Relaxed structures from a DFT study of N(CH3)2 adsorbed on Al/Ru-terminated RuAl(110)

They can include metastable forms and reference structures, such as a clean host or a free molecule. Learned potentials proposed many of the starting structures, and made any amorphous part.

A slab (Al32C2H6NRu32), relaxed in rev-vdW-DF2 with the first 32 atoms held:
73
Lattice="10.3674 0 0 -3.4558 9.7744 0 0 0 22.5" pbc="T T F"
Ru 0.864 1.222 6
Al 3.456 1.222 6
Ru 6.048 1.222 6
Al 8.639 1.222 6
Al 0 3.665 6
Ru 2.592 3.665 6
Al 5.184 3.665 6
Ru 7.776 3.665 6
Ru -0.864 6.109 6
Al 1.728 6.109 6
Ru 4.32 6.109 6
Al 6.912 6.109 6
Al -1.728 8.553 6
Ru 0.864 8.553 6
Al 3.456 8.553 6
Ru 6.048 8.553 6
Al 0 0 8.116
Ru 2.592 0 8.116
Al 5.184 0 8.116
Ru 7.776 0 8.116
Ru -0.864 2.444 8.116
Al 1.728 2.444 8.116
Ru 4.32 2.444 8.116
Al 6.912 2.444 8.116
Al -1.728 4.887 8.116
Ru 0.864 4.887 8.116
Al 3.456 4.887 8.116
Ru 6.048 4.887 8.116
Ru -2.592 7.331 8.116
Al 0 7.331 8.116
Ru 2.592 7.331 8.116
Al 5.184 7.331 8.116
Ru 0.87 1.214 10.215
Al 3.457 1.239 10.2
Ru 6.062 1.212 10.209
Al 8.646 1.233 10.208
Al -0.017 3.644 10.211
Al 5.166 3.644 10.211
Ru 2.58 3.693 10.246
Ru 7.76 3.668 10.205
Ru -0.841 6.102 10.205
Al 1.746 6.148 10.232
Al 6.925 6.129 10.192
Al -1.733 8.546 10.213
Al 3.438 8.527 10.213
Ru 0.857 8.569 10.208
Ru 6.041 8.566 10.195
Ru 4.321 6.085 10.252
Ru 2.592 0.033 12.295
Ru 4.318 2.397 12.308
Al 6.903 2.411 12.342
Ru 9.481 2.41 12.318
Al 1.708 2.472 12.334
Al -1.706 4.874 12.335
Ru 0.808 4.928 12.263
Ru 6.119 4.861 12.259
Al 5.211 7.34 12.274
Ru 7.773 7.321 12.301
Al -0.021 7.383 12.31
Al 1.738 9.726 12.336
Ru 4.319 9.756 12.278
Al 6.914 9.759 12.35
Ru 2.576 7.289 12.422
Al 3.54 4.834 12.482
N 3.042 5.884 14.074
H 1.111 4.84 14.19
H 5.005 6.524 14.609
C 1.86 5.422 14.811
C 4.023 6.344 15.076
H 1.313 6.253 15.287
H 2.151 4.687 15.587
H 3.694 7.28 15.561
H 4.165 5.569 15.852

A slab (Al32C2H6NRu32), relaxed in rev-vdW-DF2 with the first 32 atoms held:
73
Lattice="10.3674 0 0 -3.4558 9.7744 0 0 0 22.5" pbc="T T F"
Ru 0.864 1.222 6
Al 3.456 1.222 6
Ru 6.048 1.222 6
Al 8.639 1.222 6
Al 0 3.665 6
Ru 2.592 3.665 6
Al 5.184 3.665 6
Ru 7.776 3.665 6
Ru -0.864 6.109 6
Al 1.728 6.109 6
Ru 4.32 6.109 6
Al 6.912 6.109 6
Al -1.728 8.553 6
Ru 0.864 8.553 6
Al 3.456 8.553 6
Ru 6.048 8.553 6
Al 0 0 8.116
Ru 2.592 0 8.116
Al 5.184 0 8.116
Ru 7.776 0 8.116
Ru -0.864 2.444 8.116
Al 1.728 2.444 8.116
Ru 4.32 2.444 8.116
Al 6.912 2.444 8.116
Al -1.728 4.887 8.116
Ru 0.864 4.887 8.116
Al 3.456 4.887 8.116
Ru 6.048 4.887 8.116
Ru -2.592 7.331 8.116
Al 0 7.331 8.116
Ru 2.592 7.331 8.116
Al 5.184 7.331 8.116
Ru 0.875 1.222 10.2
Al 3.454 1.22 10.209
Ru 6.042 1.222 10.215
Al 8.63 1.229 10.205
Al 0 3.666 10.208
Ru 2.594 3.66 10.215
Al 5.184 3.665 10.226
Ru 7.774 3.671 10.215
Ru -0.875 6.109 10.2
Al 1.738 6.102 10.205
Ru 4.326 6.109 10.215
Al 6.913 6.112 10.21
Ru 6.052 8.543 10.2
Ru 0.86 8.563 10.2
Al 3.456 8.553 10.208
Al -1.728 8.553 10.291
Al 10.29 0.055 12.212
Al 0.077 7.276 12.213
Ru 7.74 0.011 12.293
Al 1.714 2.405 12.345
Ru 4.283 2.392 12.312
Al 6.873 2.471 12.348
Ru 9.481 2.474 12.293
Al -1.714 4.928 12.345
Ru 0.886 4.858 12.293
Al 3.494 4.86 12.348
Ru 6.084 4.939 12.312
Ru 2.627 7.32 12.293
Al 5.216 7.358 12.345
Al 1.696 9.748 12.345
Ru -2.547 7.395 12.513
Ru -0.907 9.713 12.511
N -1.726 8.556 14.117
H 10.36 0.014 14.519
H 0.013 7.33 14.52
C -0.776 7.887 15.046
C -2.675 9.23 15.045
H 1.326 0.17 15.686
H -1.32 7.172 15.688
H 7.198 8.479 15.686
H -0.284 8.64 15.686

A slab (Al32C2H6NRu32), relaxed in rev-vdW-DF2 with the first 32 atoms held:
73
Lattice="10.3674 0 0 -3.4558 9.7744 0 0 0 22.5" pbc="T T F"
Ru 0.864 1.222 6
Al 3.456 1.222 6
Ru 6.048 1.222 6
Al 8.639 1.222 6
Al 0 3.665 6
Ru 2.592 3.665 6
Al 5.184 3.665 6
Ru 7.776 3.665 6
Ru -0.864 6.109 6
Al 1.728 6.109 6
Ru 4.32 6.109 6
Al 6.912 6.109 6
Al -1.728 8.553 6
Ru 0.864 8.553 6
Al 3.456 8.553 6
Ru 6.048 8.553 6
Al 0 0 8.116
Ru 2.592 0 8.116
Al 5.184 0 8.116
Ru 7.776 0 8.116
Ru -0.864 2.444 8.116
Al 1.728 2.444 8.116
Ru 4.32 2.444 8.116
Al 6.912 2.444 8.116
Al -1.728 4.887 8.116
Ru 0.864 4.887 8.116
Al 3.456 4.887 8.116
Ru 6.048 4.887 8.116
Ru -2.592 7.331 8.116
Al 0 7.331 8.116
Ru 2.592 7.331 8.116
Al 5.184 7.331 8.116
Ru 0.875 1.208 10.209
Al 3.47 1.242 10.233
Ru 6.045 1.222 10.218
Al 8.644 1.233 10.211
Al 5.169 3.645 10.239
Al -0.005 3.654 10.208
Ru 2.593 3.663 10.218
Ru 7.764 3.679 10.208
Ru -0.855 6.103 10.21
Al 1.737 6.117 10.211
Ru 4.336 6.103 10.208
Al 6.922 6.123 10.219
Al -1.738 8.538 10.213
Al 3.446 8.544 10.208
Ru 0.848 8.558 10.209
Ru 6.039 8.559 10.21
Al -0.001 0.006 12.344
Ru -0.859 2.449 12.31
Al 1.723 2.444 12.31
Al 6.935 2.433 12.3
Ru 0.849 4.891 12.292
Al 3.439 4.906 12.3
Ru 6.056 4.899 12.298
Al 8.631 4.89 12.343
Ru -2.586 7.339 12.322
Al 0.006 7.332 12.344
Ru 2.595 7.337 12.31
Al 5.189 7.324 12.343
Ru -0.875 9.758 12.29
Al 1.73 9.77 12.309
Ru 4.329 9.761 12.292
Ru 4.331 2.459 12.483
N 4.392 2.545 14.436
H 5.617 4.272 14.553
H 3.189 0.839 14.756
C 5.099 3.549 15.213
C 3.729 1.607 15.329
H 5.858 3.076 15.869
H 4.396 4.114 15.857
H 4.469 1.106 15.985
H 3.006 2.137 15.981

A slab (Al32C2H6NRu32), relaxed in rev-vdW-DF2 with the first 32 atoms held:
73
Lattice="10.3674 0 0 -3.4558 9.7744 0 0 0 22.5" pbc="T T F"
Ru 0.864 1.222 6
Al 3.456 1.222 6
Ru 6.048 1.222 6
Al 8.639 1.222 6
Al 0 3.665 6
Ru 2.592 3.665 6
Al 5.184 3.665 6
Ru 7.776 3.665 6
Ru -0.864 6.109 6
Al 1.728 6.109 6
Ru 4.32 6.109 6
Al 6.912 6.109 6
Al -1.728 8.553 6
Ru 0.864 8.553 6
Al 3.456 8.553 6
Ru 6.048 8.553 6
Al 0 0 8.116
Ru 2.592 0 8.116
Al 5.184 0 8.116
Ru 7.776 0 8.116
Ru -0.864 2.444 8.116
Al 1.728 2.444 8.116
Ru 4.32 2.444 8.116
Al 6.912 2.444 8.116
Al -1.728 4.887 8.116
Ru 0.864 4.887 8.116
Al 3.456 4.887 8.116
Ru 6.048 4.887 8.116
Ru -2.592 7.331 8.116
Al 0 7.331 8.116
Ru 2.592 7.331 8.116
Al 5.184 7.331 8.116
Ru 0.875 1.221 10.2
Al 3.454 1.219 10.209
Ru 6.041 1.222 10.215
Al 8.63 1.228 10.204
Al 0 3.666 10.208
Ru 2.594 3.659 10.215
Al 5.184 3.666 10.226
Ru 7.774 3.671 10.215
Ru -0.875 6.109 10.2
Al 1.737 6.102 10.204
Ru 4.325 6.11 10.215
Al 6.913 6.111 10.209
Ru 6.052 8.542 10.2
Ru 0.86 8.563 10.2
Al 3.456 8.553 10.208
Al -1.728 8.553 10.291
Al 10.29 0.054 12.212
Al 0.077 7.276 12.212
Ru 7.74 0.012 12.293
Al 1.713 2.404 12.345
Ru 4.283 2.391 12.312
Al 6.872 2.472 12.348
Ru 9.481 2.473 12.293
Al -1.713 4.926 12.345
Ru 0.886 4.857 12.293
Al 3.495 4.859 12.348
Ru 6.085 4.94 12.312
Ru 2.627 7.319 12.293
Al 5.216 7.358 12.345
Al 1.696 9.747 12.345
Ru -2.548 7.393 12.512
Ru -0.908 9.712 12.512
N -1.727 8.552 14.117
H 10.358 0.007 14.52
H 0.01 7.32 14.517
C -0.778 7.878 15.044
C -2.677 9.224 15.045
H 1.325 0.165 15.686
H -1.323 7.162 15.684
H 7.199 8.471 15.687
H -0.285 8.629 15.686

A slab (Al32C2H6NRu32), relaxed in rev-vdW-DF2 with the first 32 atoms held:
73
Lattice="10.3674 0 0 -3.4558 9.7744 0 0 0 22.5" pbc="T T F"
Ru 0.864 1.222 6
Al 3.456 1.222 6
Ru 6.048 1.222 6
Al 8.639 1.222 6
Al 0 3.665 6
Ru 2.592 3.665 6
Al 5.184 3.665 6
Ru 7.776 3.665 6
Ru -0.864 6.109 6
Al 1.728 6.109 6
Ru 4.32 6.109 6
Al 6.912 6.109 6
Al -1.728 8.553 6
Ru 0.864 8.553 6
Al 3.456 8.553 6
Ru 6.048 8.553 6
Al 0 0 8.116
Ru 2.592 0 8.116
Al 5.184 0 8.116
Ru 7.776 0 8.116
Ru -0.864 2.444 8.116
Al 1.728 2.444 8.116
Ru 4.32 2.444 8.116
Al 6.912 2.444 8.116
Al -1.728 4.887 8.116
Ru 0.864 4.887 8.116
Al 3.456 4.887 8.116
Ru 6.048 4.887 8.116
Ru -2.592 7.331 8.116
Al 0 7.331 8.116
Ru 2.592 7.331 8.116
Al 5.184 7.331 8.116
Ru 0.877 1.212 10.209
Al 3.473 1.247 10.213
Al 8.653 1.246 10.211
Al 5.152 3.635 10.232
Al -0.017 3.658 10.2
Ru 2.573 3.667 10.208
Ru 7.745 3.668 10.246
Ru -0.855 6.107 10.215
Al 1.732 6.117 10.212
Ru 4.334 6.091 10.205
Al 6.926 6.133 10.211
Al -1.737 8.543 10.209
Al 3.441 8.534 10.192
Ru 0.848 8.555 10.195
Ru 6.039 8.567 10.205
Ru 6.07 1.229 10.252
Al 0.027 0.019 12.342
Ru 2.608 0.008 12.278
Ru -0.823 2.461 12.308
Al 1.775 2.451 12.336
Ru 0.832 4.878 12.295
Al 3.399 4.891 12.311
Ru 5.99 4.927 12.263
Al 8.605 4.897 12.334
Al 0.014 7.335 12.35
Ru 2.599 7.337 12.301
Al 5.202 7.316 12.335
Ru -2.569 7.363 12.318
Al 1.728 9.746 12.274
Ru 4.368 9.717 12.259
Ru 4.352 2.473 12.422
Al 6.987 2.383 12.482
N 5.831 2.502 14.074
H 6.164 4.673 14.191
H 5.88 0.438 14.609
C 5.873 3.77 14.812
C 5.726 1.424 15.076
H 4.908 4.006 15.291
H 4.735 1.425 15.564
H 6.666 3.743 15.584
H 6.506 1.547 15.85
